Computed values

Q: What does PBE0-D3(BJ)//ωB97X-D3(BJ) give for the reaction GaH3(NH3)(g) + e⁻ → GaH2(NH3)(g) + H⁻(g) (remark: not checked against measurements)?
A: The thermochemical onset at 0 K is 2.82 eV.

Q: What does B2GP-PLYP-D3(BJ)//ωB97X-D3(BJ) give for the gas-phase ion-pair dissociation e⁻ + GaClI2 → GaI2⁺ + Cl⁻ + e⁻ (remark: not checked against measurements)?
A: The thermochemical onset at 0 K is 7.75 eV.

Task: estimate the ωB97M-V//ωB97X-D3(BJ) result for the gas-phase dissociative electron attachment e⁻ + MoCpCl(CO)2 → MoCl(CO)2⁻ + Cp (remark: not checked against measurements; a ground state's spin is unsure).
Answer: thermochemical onset at 0 K 1.70 eV

Q: What does PBE0-D3(BJ)//ωB97X-D3(BJ) give for electron-impact cracking of SiH2FCl gas to SiH2Cl⁺ + F + 2e⁻ (remark: not checked against measurements)?
A: The thermochemical onset at 0 K is 14.30 eV.

Task: estimate the r2SCAN-D4//ωB97X-D3(BJ) result for the gas-phase EI fragmentation pathway CH2Cl + e⁻ → CHCl + H⁺ + 2e⁻ (remark: not checked against measurements; a ground state's spin is unsure).
Answer: thermochemical onset at 0 K 18.02 eV

Task: estimate the r2SCAN-D4//ωB97X-D3(BJ) result for the gas-phase dissociative electron attachment e⁻ + SnMe2(OH) → SnMe2 + OH⁻ (remark: not checked against measurements).
Answer: thermochemical onset at 0 K 1.31 eV

Task: estimate the r2SCAN-D4//ωB97X-D3(BJ) result for the reaction RuF(CO)2(g) + e⁻ → Ru(CO)2(g) + F⁻(g) (remark: not checked against measurements).
Answer: thermochemical onset at 0 K 1.71 eV

Task: estimate the CCSD(T)//ωB97X-D3(BJ) result for the gas-phase dissociative ionization e⁻ + InMe2(O2CH) → InMe2 + O2CH⁺ (rearranged) + 2 e⁻ (remark: not checked against measurements).
Answer: thermochemical onset at 0 K 12.28 eV

Task: estimate the r2SCAN-D4//ωB97X-D3(BJ) result for the gas-phase dissociative ionization e⁻ + SiMeCl → SiMe + Cl⁺ + 2 e⁻ (remark: not checked against measurements).
Answer: thermochemical onset at 0 K 17.54 eV

Task: estimate the ωB97M-V//ωB97X-D3(BJ) result for the gas-phase dissociative electron attachment e⁻ + BMe3 → BMe2 + CH3⁻ (remark: not checked against measurements).
Answer: thermochemical onset at 0 K 4.43 eV

Task: estimate the r2SCAN-D4//ωB97X-D3(BJ) result for the gas-phase dissociative electron attachment e⁻ + SnH2(NH2)2 → SnH2(NH2) + NH2⁻ (remark: not checked against measurements).
Answer: thermochemical onset at 0 K 2.33 eV

Q: What does PBE0-D3(BJ)//ωB97X-D3(BJ) give for the gas-phase dissociative ionization e⁻ + InF3(PMe3) → InF2(PMe3)⁺ + F + 2 e⁻ (remark: not checked against measurements)?
A: The thermochemical onset at 0 K is 11.23 eV.